rhombohedral Hg4ZnTe5 (R-3m); PET-OMat-S (machine-learned potential); ΔHf -0.03 eV/atom
rhombohedral IrCo2CuAl4 (R-3m); MACE-MPA-0 (machine-learned potential); ΔHf -0.58 eV/atom
PN2F5 (P1); r2SCAN+D4; ΔHf -2.08 eV/atom
Li2CaMgBr6 (R3); HSE06; ΔHf -1.85 eV/atom
orthorhombic Rh2Zn3Pt3 (C222); OFR2 (remark: doubtful: it includes the strain energy of another functional's geometry); ΔHf -0.28 eV/atom
trigonal HfW2Se8 (P-3m1); rev-vdW-DF2; ΔHf -0.20 eV/atom
rhombohedral Sr8RuRhO12 (R-3); PBEsol; ΔHf -2.43 eV/atom
trigonal Cu6Hf2ZrAs6 (P-31m); HSE06 (remark: doubtful: it includes the strain energy of another functional's geometry); ΔHf -0.58 eV/atom
trigonal TiRuPt2Si5 (P3m1); PBEsol; ΔHf -0.56 eV/atom
rhombohedral LaCdGeI (R-3m); r2SCAN+D3(BJ); ΔHf -1.10 eV/atom
hexagonal TaCu3 (P63/mmc); HSE06; ΔHf 0.26 eV/atom
tetragonal Rh4NiAuZn6 (I4/mmm); MACE-MPA-0 (machine-learned potential); ΔHf -0.35 eV/atom
monoclinic PbGeAl2F10 (C2); PBEsol; ΔHf -2.91 eV/atom
tetragonal CuInSeS (P-4); r2SCAN; ΔHf -0.60 eV/atom
CoRuAg14 (Cmmm); LDA (remark: doubtful: it includes the strain energy of another functional's geometry); ΔHf 0.24 eV/atom
tetragonal TiNi2Zn (P4/mmm); PET-OMat-S (machine-learned potential); ΔHf -0.36 eV/atom
orthorhombic Cd4SSe3 (Pmm2); r2SCAN; ΔHf -0.78 eV/atom
monoclinic Sb3Al2N3P2 (Cm); r2SCAN; ΔHf -0.15 eV/atom
monoclinic Ba2Li2HfS5 (C2/m); PBEsol; ΔHf -1.80 eV/atom
trigonal Ge3SSe2Te3 (P3m1); LAK (remark: doubtful: it includes the strain energy of another functional's geometry); ΔHf 0.13 eV/atom
monoclinic Zr2S2SeTe (Pm); HSE06 (remark: doubtful: it includes the strain energy of another functional's geometry); ΔHf -1.35 eV/atom
cubic Ca2ZrPdO6 (Fm-3m); LDA; ΔHf -2.63 eV/atom
triclinic Ba2OHI (P-1), ordered, space group P-1, 43% unlike pairs; r2SCAN; ΔHf -2.07 eV/atom
monoclinic MnRu5Sn6 (C2/m); HSE06; ΔHf -0.19 eV/atom